With r²SCAN+rVV10, we obtain for a slab model of the orthorhombic Pca21 ZrO2 (100) surface (free-standing, 6 cation layers) (polar along c, each face carrying 4 H2O per 26 Å² surface cell) (remark: not checked against measurements) a polar displacement ratio u_mid/u_bulk (mid-film component along u_bulk) of 99 %, an abs. IP polar displacement, cations vs. anions, film center of 0.286 Å and an unsigned cation–anion polar displacement along the film normal at mid-thickness of 0.000 Å.
With optB88-vdW//rev-vdW-DF2, we obtain for CCHCH2CHCCH2CH2CHO_ads on ruthenium (0001) (remark: the same calculation in rev-vdW-DF2 missed its lab check) an energy of formation from CH4(g), H2O(g) and H2(g) of 6.69 eV.
Calculations on an O vacancy holding one H in amorphous Ga-Zn oxide (Ga:Zn = 5:1) (mean over sites) with HSE06 (relaxed in HSE06) (remark: a learned potential made the glass; not checked against measurements) yield a H incorporation energy per atom in the vacancy, referenced to H2 gas, charge 0 when empty and +1 when filled, Fermi level at the CBM (negative is favorable) of 0.48 eV and a H incorporation energy per atom in the vacancy, referenced to H2 gas, charge +2 when empty and +1 when filled, Fermi level at the CBM (negative is favorable) of -1.07 eV.
With r²SCAN-D4//ωB97X-D3(BJ), we obtain for the gas-phase dissociative ionization e⁻ + CFCl3 → CFCl2⁺ + Cl + 2 e⁻ a thermochemical reaction threshold ΔE(0 K) of 11.25 eV.